Calculated properties

Within DFT-LDA, a neutral Ni monovacancy (15-fold site) in orthorhombic Ni2B (Pnma) (24-atom cell) is found to have a density of states within about 0.4 eV of the Fermi energy of 0.554 states/eV per atom.
orthorhombic Ti4GeN2 (Cmcm) was studied in HSE06 hybrid DFT, where its density of states within about 0.4 eV of the Fermi energy equals 0.357 states/eV per atom.
monoclinic HfScZr6Sb4P4 (Cm) was studied in r2SCAN meta-GGA, where its density of states within about 0.4 eV of the Fermi energy equals 0.367 states/eV per atom and its enthalpy of mixing ΔH_mix from the P3m1 end members HfZr3Sb2P2 and ScZr3Sb2P2 equals -2.853 meV atom⁻¹.
Neutral antisite Ni on the Co sublattice in hexagonal LaCoNi (P-6m2) (24-atom cell) was studied in HSE06 hybrid DFT (remark: doubtful: the average over energy may be far from the value at the Fermi level itself, and can even change the other way), where its density of states within about 0.4 eV of the Fermi energy equals 0.347 states/eV per atom.
La6Al2NO (Fm-3m) was studied in DFT (PBEsol), where its density of states within about 0.4 eV of the Fermi energy equals 0.588 states/eV per atom.
A substitutional Mo impurity at the Ta site in trigonal TaWGe (P31m) (1 in 9) was studied in DFT (PBEsol), where its density of states within about 0.4 eV of the Fermi energy equals 0.391 states/eV per atom.
Within HSE06 hybrid DFT, a substitutional Hf impurity at the La site in orthorhombic La2IrIn8 (Cmmm) (1 in 6) is found to have a density of states within about 0.4 eV of the Fermi energy of 0.325 states/eV per atom.
Within DFT (PBEsol), neutral antisite In on the Ga sublattice (10-fold site) in rhombohedral Ag6InGa8 (R-3) (30-atom cell) (remark: doubtful) is found to have a density of states within about 0.4 eV of the Fermi energy of 0.275 states/eV per atom.
Within DFT (PBEsol), cubic MgZrPtPd (F-43m) is found to have a density of states within about 0.4 eV of the Fermi energy of 0.605 states/eV per atom.
A neutral Pt monovacancy (site 4 of 4) in tetragonal Mg2Pt9Ni (P4/mmm) (48-atom cell) was studied in r2SCAN meta-GGA, where its density of states within about 0.4 eV of the Fermi energy equals 0.812 states/eV per atom, its spin polarization near EF equals -11.83 % and its largest on-site spin moment equals 1.071 μ_B.
Within DFT (PBEsol), neutral antisite Pd on the Si sublattice (next to 4 Ni, 4 Pd and 1 Pt) in tetragonal PtPdNi2Si2 (P4mm) (24-atom cell) is found to have a density of states within about 0.4 eV of the Fermi energy of 0.496 states/eV per atom.
Within HSE06+D3(BJ), a neutral Nb monovacancy (13-fold site) in tetragonal Nb2Te (P4/nmm) (24-atom cell) is found to have a density of states within about 0.4 eV of the Fermi energy of 0.453 states/eV per atom.
Within DFT (PBEsol), a substitutional Pd impurity at the Fe site in Heusler Co2FeSi (1 in 8) (remark: doubtful) is found to have a density of states within about 0.4 eV of the Fermi energy of 0.918 states/eV per atom and a total magnetization of the cell of 37.61 μ_B.
A substitutional Zr impurity at the Hf site in rhombohedral HfNb3WC5 (R3m) (1 in 4) was studied in HSE06 hybrid DFT (remark: doubtful: the cells may differ in a second way, such as a distortion that only some of them made, so their differences needn't come from the stated change), where its density of states within about 0.4 eV of the Fermi energy equals 0.261 states/eV per atom.
Neutral antisite Ga on the Y sublattice (8-fold site) in hexagonal Y10Ga3As3 (P-62m) (32-atom cell) was studied in r2SCAN meta-GGA, where its density of states within about 0.4 eV of the Fermi energy equals 0.587 states/eV per atom.
A substitutional B impurity at the C site (site 6 of 6) in rhombohedral Sn2Si5C6Ge (R3m) (5.56% B) was studied in DFT-LDA, where its density of states within about 0.4 eV of the Fermi energy equals 0.093 states/eV per atom.